Relaxed structures from a DFT study of SiHCl3 adsorbed on Si-terminated CoSi2(111) precovered with 0.7 iPr-dad per nm²

They can include metastable forms and reference structures, such as a clean host or a free molecule. Learned potentials proposed many of the starting structures, and made any amorphous part.

A slab (C8Cl3Co48H17N2Si97), relaxed in rev-vdW-DF2 with the first 72 atoms held:
175
Lattice="13.1029 0 0 -6.5515 11.3475 0 0 0 30" pbc="T T F"
Si 4.368 0 6
Si 10.919 0 6
Si 1.092 1.891 6
Si 7.643 1.891 6
Si -2.184 3.783 6
Si 4.368 3.783 6
Si 1.092 5.674 6
Si 7.643 5.674 6
Si -2.184 7.565 6
Si 4.368 7.565 6
Si -5.46 9.456 6
Si 1.092 9.456 6
Co 2.184 0 6.772
Co 8.735 0 6.772
Co -1.092 1.891 6.772
Co 5.46 1.891 6.772
Co 2.184 3.783 6.772
Co 8.735 3.783 6.772
Co -1.092 5.674 6.772
Co 5.459 5.674 6.772
Co -4.368 7.565 6.772
Co 2.184 7.565 6.772
Co -1.092 9.456 6.772
Co 5.459 9.456 6.772
Si 0 0 7.544
Si 6.551 0 7.544
Si 3.276 1.891 7.544
Si 9.827 1.891 7.544
Si 0 3.783 7.544
Si 6.551 3.783 7.544
Si -3.276 5.674 7.544
Si 3.276 5.674 7.544
Si 0 7.565 7.544
Si 6.551 7.565 7.544
Si -3.276 9.456 7.544
Si 3.276 9.456 7.544
Si 2.184 0 9.088
Si 8.735 0 9.088
Si -1.092 1.891 9.088
Si 5.46 1.891 9.088
Si 2.184 3.783 9.088
Si 8.735 3.783 9.088
Si -1.092 5.674 9.088
Si 5.459 5.674 9.088
Si -4.368 7.565 9.088
Si 2.184 7.565 9.088
Si -1.092 9.456 9.088
Si 5.459 9.456 9.088
Co 0 0 9.861
Co 6.551 0 9.861
Co 3.276 1.891 9.861
Co 9.827 1.891 9.861
Co 0 3.783 9.861
Co 6.551 3.783 9.861
Co -3.276 5.674 9.861
Co 3.276 5.674 9.861
Co 0 7.565 9.861
Co 6.551 7.565 9.861
Co -3.276 9.456 9.861
Co 3.276 9.456 9.861
Si 4.368 0 10.633
Si 10.919 0 10.633
Si 1.092 1.891 10.633
Si 7.643 1.891 10.633
Si -2.184 3.783 10.633
Si 4.368 3.783 10.633
Si 1.092 5.674 10.633
Si 7.643 5.674 10.633
Si -2.184 7.565 10.633
Si 4.368 7.565 10.633
Si -5.46 9.456 10.633
Si 1.092 9.456 10.633
Si 0.012 0.021 12.184
Si 3.281 1.912 12.185
Si 9.826 1.885 12.18
Si -0.002 3.779 12.183
Si 6.53 3.786 12.188
Si 3.278 5.668 12.181
Si 9.803 5.672 12.186
Si 0.01 7.548 12.187
Si 6.546 7.561 12.184
Si 3.287 9.443 12.187
Si -3.276 9.453 12.178
Si 0.003 11.344 12.179
Co 4.366 0.002 12.921
Co 7.643 1.89 12.921
Co 10.909 3.779 12.922
Co -2.183 7.561 12.925
Co -5.461 9.458 12.916
Co 1.096 9.452 12.924
Co 4.375 11.346 12.931
Co 1.106 1.918 12.968
Co 4.356 3.805 13.003
Co 1.103 5.647 12.952
Co 7.614 5.672 12.959
Co 4.377 7.542 12.96
Si 2.187 0.006 13.693
Si -1.092 1.894 13.711
Si 5.458 1.889 13.689
Si 8.722 3.778 13.706
Si -1.101 5.665 13.691
Si 2.185 7.557 13.704
Si 8.731 7.565 13.703
Si -1.086 9.45 13.699
Si 5.464 9.456 13.706
Si 2.186 11.343 13.706
Si 2.187 3.788 13.82
Si 5.459 5.675 13.814
Si 10.917 0.003 15.241
Si 7.653 1.878 15.225
Si 10.901 3.78 15.224
Si -2.18 7.575 15.234
Si -5.444 9.461 15.218
Si 1.089 9.464 15.234
Si -2.164 11.303 15.217
Si 1.106 1.9 15.282
Si 4.355 3.802 15.316
Si 1.067 5.66 15.257
Si 7.625 5.674 15.275
Si 4.358 7.56 15.271
Co 8.734 0.003 16.016
Co 5.443 1.883 15.969
Co 12.009 1.889 16.011
Co 8.739 3.779 16.011
Co -1.114 5.681 15.986
Co -4.349 7.561 16.002
Co 2.169 7.571 15.999
Co -1.082 9.448 16.009
Co 5.458 9.451 16.002
Co -4.363 11.336 15.988
Co 2.188 3.814 16.231
Co 5.469 5.691 16.21
Si -0.089 3.807 16.643
Si 6.622 7.636 16.645
Si 6.547 0.012 16.677
Si 3.301 1.795 16.68
Si 9.826 1.892 16.71
Si 6.599 3.712 16.655
Si -3.271 5.67 16.7
Si 3.183 5.748 16.745
Si -0.004 7.561 16.684
Si -3.273 9.455 16.698
Si 3.267 9.471 16.671
Si 6.551 11.33 16.67
N 2.802 2.877 18.077
N 4.342 5.666 18.135
H 0.907 2.042 18.336
H 4.397 7.739 18.357
C 3.952 3.292 18.822
C 4.595 4.47 18.84
C 1.703 2.407 19.005
C 4.439 6.873 19.036
H 1.052 9.542 19.005
H 0.887 4.426 19.192
H 6.622 6.697 19.192
H 2.572 0.427 19.291
H 2.293 6.921 19.39
H 4.389 2.514 19.456
H 5.47 4.517 19.493
C 1.17 3.573 19.829
C 5.75 6.943 19.818
C 2.126 1.235 19.89
C 3.231 6.925 19.966
H 5.884 7.972 20.184
Si 0.194 9.443 20.203
Cl -1.26 10.89 20.181
Cl -0.701 7.601 20.299
H 1.23 0.828 20.383
H 0.277 3.255 20.387
H 1.924 3.92 20.553
H 3.265 7.845 20.567
H 2.829 1.536 20.681
H 3.223 6.067 20.656
H 5.749 6.277 20.694
Cl 1.331 9.721 21.89

A slab (C8Cl3Co48H17N2Si97), relaxed in rev-vdW-DF2 with the first 72 atoms held:
175
Lattice="13.1029 0 0 -6.5515 11.3475 0 0 0 30" pbc="T T F"
Si 4.368 0 6
Si 10.919 0 6
Si 1.092 1.891 6
Si 7.643 1.891 6
Si -2.184 3.783 6
Si 4.368 3.783 6
Si 1.092 5.674 6
Si 7.643 5.674 6
Si -2.184 7.565 6
Si 4.368 7.565 6
Si -5.46 9.456 6
Si 1.092 9.456 6
Co 2.184 0 6.772
Co 8.735 0 6.772
Co -1.092 1.891 6.772
Co 5.46 1.891 6.772
Co 2.184 3.783 6.772
Co 8.735 3.783 6.772
Co -1.092 5.674 6.772
Co 5.459 5.674 6.772
Co -4.368 7.565 6.772
Co 2.184 7.565 6.772
Co -1.092 9.456 6.772
Co 5.459 9.456 6.772
Si 0 0 7.544
Si 6.551 0 7.544
Si 3.276 1.891 7.544
Si 9.827 1.891 7.544
Si 0 3.783 7.544
Si 6.551 3.783 7.544
Si -3.276 5.674 7.544
Si 3.276 5.674 7.544
Si 0 7.565 7.544
Si 6.551 7.565 7.544
Si -3.276 9.456 7.544
Si 3.276 9.456 7.544
Si 2.184 0 9.088
Si 8.735 0 9.088
Si -1.092 1.891 9.088
Si 5.46 1.891 9.088
Si 2.184 3.783 9.088
Si 8.735 3.783 9.088
Si -1.092 5.674 9.088
Si 5.459 5.674 9.088
Si -4.368 7.565 9.088
Si 2.184 7.565 9.088
Si -1.092 9.456 9.088
Si 5.459 9.456 9.088
Co 0 0 9.861
Co 6.551 0 9.861
Co 3.276 1.891 9.861
Co 9.827 1.891 9.861
Co 0 3.783 9.861
Co 6.551 3.783 9.861
Co -3.276 5.674 9.861
Co 3.276 5.674 9.861
Co 0 7.565 9.861
Co 6.551 7.565 9.861
Co -3.276 9.456 9.861
Co 3.276 9.456 9.861
Si 4.368 0 10.633
Si 10.919 0 10.633
Si 1.092 1.891 10.633
Si 7.643 1.891 10.633
Si -2.184 3.783 10.633
Si 4.368 3.783 10.633
Si 1.092 5.674 10.633
Si 7.643 5.674 10.633
Si -2.184 7.565 10.633
Si 4.368 7.565 10.633
Si -5.46 9.456 10.633
Si 1.092 9.456 10.633
Si 0.012 0.021 12.184
Si 3.281 1.912 12.184
Si 9.827 1.886 12.18
Si -0.002 3.779 12.183
Si 6.529 3.786 12.188
Si 3.276 5.668 12.181
Si 9.803 5.672 12.186
Si 0.009 7.546 12.186
Si 6.545 7.56 12.184
Si 3.286 9.443 12.187
Si -3.276 9.452 12.178
Si 0.002 11.344 12.179
Co 4.366 0.001 12.92
Co 7.642 1.89 12.92
Co 10.91 3.78 12.923
Co -2.183 7.56 12.927
Co 1.094 9.451 12.924
Co 7.641 9.457 12.917
Co 4.376 11.346 12.931
Co 1.107 1.918 12.967
Co 4.354 3.805 13.004
Co 1.102 5.645 12.955
Co 7.613 5.672 12.959
Co 4.376 7.542 12.959
Si 2.187 0.006 13.691
Si -1.091 1.895 13.71
Si 5.457 1.889 13.687
Si 8.722 3.779 13.705
Si -1.101 5.665 13.698
Si 2.184 7.557 13.7
Si 8.73 7.564 13.703
Si -1.088 9.448 13.699
Si 5.464 9.455 13.705
Si 2.186 11.342 13.703
Si 2.187 3.788 13.823
Si 5.457 5.676 13.813
Si 10.917 0.003 15.239
Si 7.654 1.879 15.224
Si 10.903 3.782 15.225
Si -2.182 7.571 15.235
Si -5.446 9.46 15.218
Si 1.085 9.463 15.233
Si -2.163 11.303 15.215
Si 1.107 1.9 15.282
Si 4.354 3.801 15.317
Si 1.064 5.658 15.262
Si 7.622 5.674 15.275
Si 4.357 7.562 15.27
Co 8.732 0.005 16.011
Co -1.091 1.889 16.009
Co 5.449 1.881 15.966
Co 8.738 3.778 16.009
Co -1.114 5.681 15.998
Co -4.352 7.56 16.003
Co 2.167 7.571 15.992
Co -1.087 9.444 16.008
Co 5.456 9.452 16.003
Co -4.362 11.337 15.984
Co 2.186 3.809 16.237
Co 5.465 5.695 16.208
Si 6.62 7.636 16.649
Si 6.545 0 16.674
Si 3.31 1.795 16.675
Si 9.834 1.891 16.699
Si 6.594 3.719 16.653
Si -0.087 3.804 16.654
Si 3.179 5.747 16.74
Si 9.828 5.669 16.702
Si -0.003 7.564 16.698
Si -3.277 9.455 16.695
Si 3.262 9.473 16.665
Si 6.551 11.33 16.668
N 2.815 2.865 18.081
N 4.32 5.679 18.141
H 0.949 1.969 18.344
H 4.38 7.755 18.347
H 7.622 1.982 18.712
C 3.955 3.301 18.827
C 4.581 4.489 18.85
C 1.739 2.349 19.012
C 4.405 6.894 19.034
H 0.851 4.332 19.23
H 6.584 6.712 19.224
H 2.709 0.409 19.268
H 2.251 6.966 19.353
H 4.39 2.534 19.475
H 5.445 4.547 19.517
C 5.704 6.964 19.836
C 2.215 1.182 19.878
C 1.175 3.486 19.856
C 3.18 6.965 19.943
Si 7.652 1.466 20.094
H 5.836 7.994 20.199
Cl 6.227 0.012 20.35
H 1.338 0.719 20.356
H 0.302 3.128 20.422
H 3.209 7.895 20.531
Cl 9.494 0.698 20.552
H 1.926 3.854 20.572
H 3.157 6.115 20.643
H 2.898 1.502 20.678
H 5.688 6.301 20.714
Cl 7.224 3.012 21.385

A slab (C8Cl3Co48H17N2Si97), relaxed in rev-vdW-DF2 with the first 72 atoms held:
175
Lattice="13.1029 0 0 -6.5515 11.3475 0 0 0 30" pbc="T T F"
Si 4.368 0 6
Si 10.919 0 6
Si 1.092 1.891 6
Si 7.643 1.891 6
Si -2.184 3.783 6
Si 4.368 3.783 6
Si 1.092 5.674 6
Si 7.643 5.674 6
Si -2.184 7.565 6
Si 4.368 7.565 6
Si -5.46 9.456 6
Si 1.092 9.456 6
Co 2.184 0 6.772
Co 8.735 0 6.772
Co -1.092 1.891 6.772
Co 5.46 1.891 6.772
Co 2.184 3.783 6.772
Co 8.735 3.783 6.772
Co -1.092 5.674 6.772
Co 5.459 5.674 6.772
Co -4.368 7.565 6.772
Co 2.184 7.565 6.772
Co -1.092 9.456 6.772
Co 5.459 9.456 6.772
Si 0 0 7.544
Si 6.551 0 7.544
Si 3.276 1.891 7.544
Si 9.827 1.891 7.544
Si 0 3.783 7.544
Si 6.551 3.783 7.544
Si -3.276 5.674 7.544
Si 3.276 5.674 7.544
Si 0 7.565 7.544
Si 6.551 7.565 7.544
Si -3.276 9.456 7.544
Si 3.276 9.456 7.544
Si 2.184 0 9.088
Si 8.735 0 9.088
Si -1.092 1.891 9.088
Si 5.46 1.891 9.088
Si 2.184 3.783 9.088
Si 8.735 3.783 9.088
Si -1.092 5.674 9.088
Si 5.459 5.674 9.088
Si -4.368 7.565 9.088
Si 2.184 7.565 9.088
Si -1.092 9.456 9.088
Si 5.459 9.456 9.088
Co 0 0 9.861
Co 6.551 0 9.861
Co 3.276 1.891 9.861
Co 9.827 1.891 9.861
Co 0 3.783 9.861
Co 6.551 3.783 9.861
Co -3.276 5.674 9.861
Co 3.276 5.674 9.861
Co 0 7.565 9.861
Co 6.551 7.565 9.861
Co -3.276 9.456 9.861
Co 3.276 9.456 9.861
Si 4.368 0 10.633
Si 10.919 0 10.633
Si 1.092 1.891 10.633
Si 7.643 1.891 10.633
Si -2.184 3.783 10.633
Si 4.368 3.783 10.633
Si 1.092 5.674 10.633
Si 7.643 5.674 10.633
Si -2.184 7.565 10.633
Si 4.368 7.565 10.633
Si -5.46 9.456 10.633
Si 1.092 9.456 10.633
Si 0.012 0.022 12.184
Si 3.282 1.911 12.185
Si 9.827 1.885 12.18
Si -0.001 3.779 12.182
Si 6.529 3.785 12.188
Si 3.277 5.667 12.181
Si 9.805 5.673 12.187
Si 0.01 7.546 12.187
Si 6.545 7.562 12.183
Si 3.286 9.443 12.188
Si -3.275 9.453 12.179
Si 0.002 11.343 12.178
Co 4.367 0.001 12.923
Co 7.642 1.889 12.919
Co 10.912 3.78 12.922
Co -2.18 7.562 12.928
Co -5.462 9.46 12.915
Co 1.093 9.451 12.925
Co 4.376 11.346 12.931
Co 1.107 1.919 12.968
Co 4.356 3.804 13.004
Co 1.102 5.646 12.955
Co 7.612 5.673 12.955
Co 4.376 7.542 12.96
Si 2.188 0.007 13.692
Si -1.091 1.894 13.713
Si 5.458 1.889 13.69
Si 8.723 3.779 13.697
Si -1.1 5.665 13.699
Si 2.184 7.556 13.701
Si 8.731 7.566 13.697
Si -1.086 9.45 13.706
Si 5.465 9.456 13.705
Si 2.186 11.342 13.703
Si 2.187 3.788 13.823
Si 5.457 5.676 13.812
Si 10.92 0.002 15.239
Si 7.654 1.876 15.223
Si 10.906 3.781 15.223
Si -2.177 7.576 15.237
Si -5.446 9.464 15.215
Si 1.085 9.462 15.236
Si -2.159 11.304 15.219
Si 1.105 1.901 15.283
Si 4.357 3.801 15.317
Si 1.064 5.657 15.262
Si 7.622 5.678 15.27
Si 4.358 7.561 15.27
Co 8.734 0.001 16.01
Co 5.452 1.882 15.971
Co 12.01 1.89 16.014
Co 8.74 3.781 15.995
Co -1.113 5.68 16
Co -4.35 7.565 15.993
Co 2.168 7.569 15.993
Co -1.083 9.449 16.021
Co 5.458 9.451 16.003
Co -4.362 11.338 15.984
Co 2.188 3.81 16.236
Co 5.468 5.694 16.209
Si 6.602 3.718 16.649
Si 6.625 7.637 16.648
Si 6.552 0.009 16.697
Si 3.309 1.796 16.672
Si 9.823 1.888 16.69
Si -0.086 3.804 16.658
Si 3.182 5.746 16.741
Si 9.824 5.674 16.682
Si -0.001 7.563 16.701
Si -3.278 9.456 16.696
Si 3.265 9.47 16.663
Si 6.552 11.33 16.671
N 2.824 2.868 18.079
N 4.328 5.677 18.139
H 0.952 1.989 18.356
H 4.375 7.752 18.352
C 3.975 3.296 18.815
C 4.6 4.484 18.838
C 1.749 2.365 19.017
C 4.411 6.889 19.036
H 10.627 3.538 19.054
H 0.865 4.35 19.234
H 6.591 6.72 19.206
H 2.701 0.416 19.278
H 4.428 2.52 19.44
H 2.259 6.944 19.369
H 5.479 4.539 19.487
C 5.714 6.963 19.827
C 2.218 1.197 19.886
C 1.202 3.509 19.862
C 3.192 6.945 19.953
Cl 8.036 2.741 20.148
Si 9.782 3.815 20.234
H 5.844 7.991 20.197
Cl 9.339 5.813 20.343
H 1.339 0.745 20.371
H 0.346 3.157 20.454
H 3.219 7.87 20.549
H 1.969 3.885 20.557
H 3.18 6.09 20.647
H 2.907 1.515 20.683
H 5.714 6.293 20.701
Cl 10.789 3.267 21.937
